Calculated properties

[HISS + transition-state theory with a kT/h prefactor] an O vacancy near the interface of amorphous HfO2 on amorphous InGaZn4O7, 1.8 Å into the amorphous HfO2 from interface 2, total charge +2, reaction: H in the O vacancy + H on a nearby anion → the vacancy + H2 (remark: one path at one site in one model; the products have a lower arrangement; not checked against measurements): log10(k_reverse [s⁻¹]) at 125 °C, incl. ZPE = 4.5, log10(k_reverse [s⁻¹]) at 400 °C, incl. ZPE = 8.2
[PBEsol ΔSCF on r2SCAN+rVV10 geometries] Mo(110)-(2×1) with 0.5 ML of O in threefold hollow sites, surface Mo atom (bonded to O and 10 Mo, and to F of the adsorbate; 1.1 Å below the adsorbate-free surface's top heavy atom; one of 4 alike) beside reacted F2 (split into 2 × F (on Mo)), coverage 0.89 per nm² (remark: its lab check passed, but had no case like this; other products may be lower): Mo 3d5/2 core-level binding energy relative to E_F (calibrated against one experimental peak) = 228.08 eV, Mo 3d5/2 chemical shift referenced to the substrate's own Mo 3d5/2 line = 0.19 eV
[r2SCAN+rVV10] SiH3(NMe2) adsorbed on bare Ru(0001), coverage 0.99 per nm², reacted: split into SiC2H6N (on Ru) and 3 × H (on Ru), 3 Si-H bonds opened: total Bader charge of the atoms originally in the adsorbate = 0.05 e, adsorption-induced work function change = -0.96 eV
[DD-RSH-CAM] rhombohedral yttrium oxyfluoride, interstitial Ru (Ru_i) (remark: a lower state may be missing; less sure for a partly filled d or f shell; the host's gap may be too wide; this method missed its lab check): ε(0/-2) − E_v = 7.23 eV, E_c − ε(0/-2) = 1.29 eV
[transition-state theory on rev-vdW-DF2//r2SCAN+rVV10] amorphous InGaZnO4 with 6.9 OH per 100 Å² of surface, reaction HfCl4 → HfCl4* (between the inhibitors) at a full inhibitor layer of (dimethylamino)trimethylsilane (bound by SiMe3(NMe2) + H* → SiC3H9* + C2H7N; 3.4 per nm²), less one molecule per cell,, 1.16 nm² cell, gas at 10 Pa (remark: not checked against measurements; from a constrained structure, not a true saddle; one patch of a glass that a learned potential made; the slab has a lower form; the top may be a constrained point on the way into the layer; with estimated vibrations): log10 of the surface reaction rate constant relative to the adsorbed state, k in s⁻¹, T = 250 °C = 7.9
[ωB97M-V//ωB97X-D3(BJ)] gas-phase dissociation MoCpH(CO)2 → MoCpH(CO) + CO (remark: not checked against measurements; a ground state's spin is unsure): bond dissociation energy (BDE) at 0 K = 1.91 eV
[DFT-r2SCAN] amorphous indium gallium oxide with an atomic In:Ga ratio of 1:5, Ga atom (bonded to 4 O at 1.81 to 1.92 Å), defect-free, quenched sample 1 (remark: such values missed their lab check; a learned potential made the glass): ⁷¹Ga quadrupole coupling constant (C_Q) = 24.2 MHz, electric field gradient asymmetry parameter = 0.71
[HSE06+rVV10 on r2SCAN+rVV10 geometries] Hf single atom + V_Se(top) in free-standing 1T-PtSe2 monolayer (remark: the same calculation in r2SCAN+rVV10 missed its lab check; a lower state that displaces an atom of the sheet isn't counted): E_b at the lowest-energy site, relative to the free atom (positive = bound) = 7.99 eV
[rev-vdW-DF2] C2H4 adsorbed on Ni-terminated δ-Ni2Si(100) (axes b < a < c) (remark: this method missed its lab check): E_ads (negative if bound) = -1.36 eV, E_f (vs. CH4(g), H2(g)) = 1.00 eV
[scalar-relativistic PBE0] an isolated pair of neutral Kr and Xe atoms, lowest electronic state found, relative to the separate atoms (remark: the same calculation in r2SCAN missed its lab check on noble gases' repulsion below 80 eV): interatomic potential energy U(r) at r = 0.3 Å = 11281.4 eV, interatomic potential energy U(r) at r = 0.35 Å = 7714.9 eV, interatomic potential energy U(r) at r = 0.4 Å = 5323.6 eV, interatomic potential energy U(r) at r = 0.45 Å = 3781.8 eV, interatomic potential energy U(r) at r = 0.5 Å = 2786.0 eV, interatomic potential energy U(r) at r = 0.6 Å = 1624.4 eV
[PBEsol on r2SCAN geometries] single In atom inserted into an organosilicate glass network (SiCOH) with a 2:3 ratio of methyl groups to Si atoms, mean over cells' lowest sites (remark: not checked against measurements; the glass is a bond-switching model; inside a band): ε(+2/+1) − E_v = -0.69 eV
[ωB97M(2)//PBE0-D3(BJ)] the gas-phase reaction GeH3Me → GeH2Me + H: bond strength as the dissociation enthalpy at T = 298 K = 357.5 kJ/mol
[r2SCAN with HSE06 band edges] cassiterite (O2Sn), rhenium substituting for tin, using elemental reference phases for the atomic chemical potentials (remark: not checked against measurements): formation energy with the Fermi level at midgap = -0.50 eV, energetically most favorable charge state, Fermi level halfway between VBM and CBM = 2 e
[r2SCAN-D4//ωB97X-D3(BJ)] the gas-phase dissociative electron attachment e⁻ + SiO(OH) → SiO + OH⁻ (remark: not checked against measurements): 0 K thermochemical limit for the reaction = 1.23 eV
[r2SCAN+rVV10] unpassivated W(110) surface, reaction MoO2Cl2 → MoOCl2* + O* (dissociative adsorption), 1.13 nm² cell (remark: a structure isn't fully relaxed; the saddle covers only a later part of the step): zero-point-energy correction to the energy barrier from the initial state of the path = -0.01 eV, ZPE(TS) − ZPE(separated reactants) = -0.01 eV
[r2SCAN+rVV10] P4mm BaTiO3(001) ferroelectric capacitor with RuO2-terminated SrRuO3(001) top and bottom electrodes in short circuit, 17 cation planes thick, ending in BaO, cubic perovskite SrRuO3 strained to fit the film, abrupt single-domain model, with Ca in place of all the outermost cations at its top interface, polarized away from the top interface, planes counted from the interface that the polarization points away from (remark: not checked against measurements): mean QTAIM charge of the cations in cation plane 7 = 1.56 e, mean QTAIM charge of the cations in cation plane 8 = 2.30 e, mean QTAIM charge of the cations in cation plane 9 = 1.56 e, mean QTAIM charge of the cations in cation plane 10 = 2.30 e, mean QTAIM charge of the cations in cation plane 11 = 1.56 e, mean QTAIM charge of the cations in cation plane 12 = 2.30 e
[scalar-relativistic CCSD(T)] an isolated pair of neutral Mo and Pt atoms, lowest electronic state found, relative to the separate atoms (remark: not checked against measurements; lacks spin-orbit coupling, which matters here): interatomic potential energy U(r) at r = 1.1 Å = 149.0 eV, interatomic potential energy U(r) at r = 1.2 Å = 91.13 eV, interatomic potential energy U(r) at r = 1.3 Å = 55.33 eV, interatomic potential energy U(r) at r = 1.4 Å = 32.81 eV, interatomic potential energy U(r) at r = 1.5 Å = 18.74 eV, interatomic potential energy U(r) at r = 1.6 Å = 10.01 eV
[ωB97X-D3(BJ)] the product complex of the gas-phase abstraction AlH(CH3)2 + O → Al(CH3)2 + OH, triplet: ΔS with respect to the free reactants at 298 K and 1 bar = -96.1 J/(mol K), Al–O distance for the extra bond between the two reactants = 1.72 Å, Mayer bond order for the additional inter-reactant Al-O bond = 1.15, total Hirshfeld charge of the reactant 1 fragment = 0.42 e, net spin population on the first reactant fragment = 1.91
[ωB97M-V//ωB97X-D3(BJ)] gas-phase reaction CH3CH2SH + cyclo[CH2SiH2CH2SiH2] → CH3CH2SSiH2CH2SiH2CH3, second reactant: a molecular model of a carbosilane ring of two Si; surface modeled: a low-k organosilicate (remark: not checked against measurements): enthalpy of activation at 298 K (singlet pathway, from separated reactants) = 168.2 kJ/mol
[HISS + one-dimensional multiphonon theory with HSE06 coupling] beta-silicon nitride, Sc dopant on a Si site (Sc_Si), net spin 1 μB at charge 0 and 0 μB at charge -1 (remark: from an extrapolated curve; near or past the s-wave limit, so it only shows fast capture; such values missed their lab check badly, and real capture can be far faster): direct nonradiative multiphonon hole capture cross section at T = 300 K, initial charge state -1 = 1.8e-13 cm²
[rev-vdW-DF2] TaCp(CO)4 adsorbed on Al-terminated Al3Ta(110) (remark: this method missed its lab check): E_ads (negative if bound) = -0.85 eV, E_f (vs. Ta(s), CH4(g), H2O(g), H2(g)) = 12.12 eV
[DFT-r2SCAN] alpha-quartz silica (space group P3221), Sn–S defect pair (Sn_Si–S_O), charge 0 (remark: such values missed their lab check): initial-state Si 2p BE shift vs. pristine bulk (one atom, 3.7 Å from defect center) = 0.05 eV, initial-state O 1s BE shift vs. pristine bulk (one atom, 3.8 Å from defect center) = 0.00 eV, initial-state Si 2p BE shift vs. pristine bulk (one atom, 3.9 Å from defect center) = -0.11 eV, initial-state Si 2p BE shift vs. pristine bulk (one atom, 4.0 Å from defect center) = 0.13 eV
[ωB97M-V//ωB97X-D3(BJ)] the gas-phase dissociative ionization e⁻ + Ir(acac)2 → Ir(acac)⁺ + acac + 2 e⁻, acac: acetylacetonato (remark: not checked against measurements): 0 K thermochemical limit for the reaction = 11.79 eV
[DFT-r2SCAN] alpha-germanium, H–N defect pair (H_i–N_Ge), at the measured lattice, charge 0, C3v symmetry, local vibrational mode: the 2nd highest of 4, a bend or wag of H across its bond to N, 2-fold degenerate: fractional contribution of the defect's hydrogen atom to the kinetic energy of the mode = 0.97, fractional contribution of the defect's nitrogen atom to the kinetic energy of the mode = 0.03